First-principles data

[PBE0-D3(BJ)] gas-phase reaction AlMe2(OiPr) + NH3 → AlMe(NH2)(OiPr) + CH4 (remark: not checked against measurements): ΔH(298 K) of reaction = -88.0 kJ mol⁻¹, ΔrS(298 K, 1 bar) = -14 J/(mol K)